When rhombohedral MgCu₂Se₂(11-20) [#166] (thickness t = 11.7 Å) is calculated with HSEsol, the calculated bandgap is 1.5 eV.